Q: What does MACE-MPA-0 (machine-learned potential) give for ZnPt2In in No. 25 (+1% biaxial strain in the (010) plane, other dimensions held)?
A: The strain energy per atom is 3.019 meV/atom and the avg. in-plane stress (+ = tension) is 2.826 GPa.

Q: What does MS-PBEl give for YScIn2N4 in No. 123 (+3.6% biaxial strain in the (001) plane, other dimensions held)?
A: The strain energy per atom is 34.05 meV/atom and the avg. in-plane stress (+ = tension) is 11.49 GPa.

Q: What does r2SCAN meta-GGA give for ordered Mg0.4Cd0.6Se in No. 119 (+1% biaxial strain in the (001) plane)?
A: The strain energy per atom is 0.750 meV/atom and the avg. in-plane stress (+ = tension) is 0.425 GPa.

Q: What does DFT (PBEsol) give for GaAl2N3 in No. 44 (+2% biaxial strain in the (001) plane)?
A: The strain energy per atom is 6.678 meV/atom and the avg. in-plane stress (+ = tension) is 4.921 GPa.

Task: estimate the DFT-LDA result for ZnSe (-3% uniaxial strain along [001]).
Answer: strain energy per atom 3.153 meV/atom and σ (uniaxial, tension positive) -1.473 GPa

Task: estimate the DFT (PBEsol) result for Ba2LaNbO6 in No. 87 (+1.6% uniaxial strain along [100]).
Answer: strain energy per atom 1.495 meV/atom and σ (uniaxial, tension positive) 1.897 GPa

Q: What does mBEEF give for BeZnSTe in R3m (+1.6% uniaxial strain along [0001], other dimensions held)?
A: The strain energy per atom is 2.789 meV/atom and the σ (uniaxial, tension positive) is 2.463 GPa.

Task: estimate the PET-OMat-S (machine-learned potential) result for ordered Mg0.4Zn0.6S0.6Te0.4 in No. 160 (+2% uniaxial strain along [1-100], other dimensions held).
Answer: strain energy per atom 2.569 meV/atom and σ (uniaxial, tension positive) 1.627 GPa

Q: What does DFT (PBEsol) give for InAlPAs in R3m (-0.5% biaxial strain in the (0001) plane)?
A: The strain energy per atom is 0.578 meV/atom and the avg. in-plane stress (+ = tension) is -0.751 GPa.

Task: estimate the SevenNet-l3i5+D3(BJ) (machine-learned potential) result for TiP2O6F2 in P-3m1 (+0.75% biaxial strain in the (0001) plane).
Answer: strain energy per atom 1.025 meV/atom and avg. in-plane stress (+ = tension) 1.676 GPa

Q: What does AM05 give for rock-salt ZnO in Fm-3m (+1.5% biaxial strain in the (110) plane, other dimensions held)?
A: The strain energy per atom is 5.436 meV/atom and the avg. in-plane stress (+ = tension) is 5.659 GPa.

Q: What does DFT-LDA give for ordered In0.5Ga0.5S0.5Te0.5 in No. 6 (+2% biaxial strain in the (001) plane)?
A: The strain energy per atom is 3.047 meV/atom and the avg. in-plane stress (+ = tension) is 0.927 GPa.